Calculated properties

- Sc₃TeS (P2₁/m, no. 11): DFT (r2SCAN) E_f -1.31 eV per atom
- Ag2CdSiS4 (I-42m), temperature: 300, carriers: electrons, doping: 19: AMSET in r²SCAN with spin-orbit coupling μ_e (AMSET, 300 K) 151 cm²/Vs, AMSET thermopower at n = 10¹⁹ cm⁻³ and T = 300 K -135 uV/K, AMSET power factor at 300 K and optimal electron doping 5.2 μW/(cm K²)
- Sc₄Si₂N (I4/mmm, no. 139): DFT (r2SCAN) E_f -1.11 eV per atom
- Mg₈ZnN₆ (C2/m, no. 12): DFT (r2SCAN) magnetic moment per atom 0.00 Bohr magnetons per atom
- Zr₁₀Si₃Sb₃ (P6̄2m, no. 189): DFT (r2SCAN) E_f -0.79 eV per atom
- Zn2GeO4 (R-3): the study of doping limits (r²SCAN, against HSE06's band edges) E_CBM − E_pin for n-type doping -0.85 eV, E_pin(p-type) − E_VBM 1.37 eV
- monoclinic Gd₂O₃: r²SCAN, with faces that a learned potential relaxed and DFT didn't formation energy of a 5 nm nanoparticle from MLIP-relaxed slabs (no DFT relaxation) -3.559 eV per atom
- NiIr₇N₁₆ (P1, no. 1): HSEsol E_f 0.25 eV per atom
- Ta₂Nb₅Co₆ (R3̄m, no. 166), isolated Na impurity: DFT (r2SCAN) E_sol(Na) 2.53 eV, solution energy of Na at the solubility limit 2.53 eV, misfit volume of Na 0.0 Å³
- NaAuSn (Pnma, no. 62): DFT (r2SCAN) magnetic moment per atom 0.00 Bohr magnetons per atom
- Sr₂GaPbN (P2₁/m, no. 11): DFT (r2SCAN) shear modulus 29 GPa, E-modulus 72 GPa
- Sc₄In₂O₉ (P3̄c1, no. 165): DFT (r2SCAN) K_0 185 GPa